[HSE06 + SOC] tantalum manganese iron germanide (TaMnFeGe) [F-43m, #216], positive charge carriers (holes): thermopower at 600 K for a doping level of 1e+18 cm⁻³ = 593 uV/K, thermopower at 600 K for a doping level of 1e+19 cm⁻³ = 399 uV/K, thermopower at 600 K for a doping level of 1e+20 cm⁻³ = 232 uV/K, thermopower at 600 K for a doping level of 1e+21 cm⁻³ = 102 uV/K
[r2SCAN + SOC] ordered ZnTe0.25Se0.75 [R3m, #160], positive charge carriers (holes) (remark: The undoped crystal's own electrons and holes change the coefficient by 10 μV/K or more up to 10¹⁸ per cm³ at 900 K, and the second set's often at heavier doping and lower temperature too. Those values hang on the gap, and on giving electrons and holes the same relaxation time. r2SCAN usually makes a gap too narrow. HSE06 gives these bands a gap of 1.24 eV): thermopower at 600 K for a doping level of 1e+18 cm⁻³ = 477 uV/K, thermopower at 600 K for a doping level of 1e+19 cm⁻³ = 280 uV/K, thermopower at 600 K for a doping level of 1e+20 cm⁻³ = 95 uV/K